Computed values

Ba₄As₂Se (Fd3̄m) by r2SCAN+rVV10 => energy above the hull (EAH) 126 meV per atom, atomization energy per atom 4.06 eV per atom, ρ 4.08 g/cm3